DFT results

crystal; case; theory; remark; result
gas-phase reaction ZrCl3(OSiH3) → ZrCl2(OSiH3) + Cl; -; ωB97M(2)//PBE0-D3(BJ); not checked against measurements; bond dissociation energy at 298 K (as an enthalpy) 482.2 kJ/mol
tin–iodine neutral-atom pair in isolation; lowest electronic state found, relative to the separate atoms; scalar-relativistic Hartree-Fock; not checked against measurements; two-body interaction energy at 2.4 Å separation -1.046 eV